We ran HSE06 on r²SCAN geometries on a Zn atom (bonded to 4 O at 1.91 to 2.03 Å) in InGaZnO₄ in a low-density amorphous state at 5.53 g/cm³ (pristine, quenched model 2) (remark: such values missed their lab check; a learned potential made the glass) and found that its ⁶⁷Zn quadrupole coupling constant (C_Q) is 19.3 MHz. We ran ωB97M-V/SMD//B3LYP-D4 on the second transition state in the aqueous cleavage of the Si-N bond of Si(NH2)3-NHSiH3 (a cluster model of silicon nitride) by HF with acetic acid (3 further explicit waters, etchant at 1 mol/L, its parts already together, associative path; at this point: H transfer) and found that its Wiberg bond index of the Si–N bond to the leaving group is 0.60, its IAO atomic charge at the Si centre is 1.76 e and its leaving N atom charge (IAO) is -1.07 e. We ran ωB97M-V//ωB97X-D3(BJ) on the gas-phase dissociative electron attachment e⁻ + CH3I → CH3⁻ + I (remark: not checked against measurements) and found that its thermodynamic energy threshold E_thr at 0 K is 2.26 eV. When an O vacancy near the interface of amorphous SiO2 on amorphous InGaZnO4 (model 2) (3.4 Å into the amorphous InGaZnO4 from interface 2) is calculated with HISS (remark: one site in one model; a metastable level in HSE06; the glass itself may hold the carrier; includes a wider rearrangement of the stack; a lower structure may be missing; the same calculation in HSE06 missed its lab check), the (+2/+1) charge transition level above the VBM of amorphous InGaZnO₄ is 3.03 eV.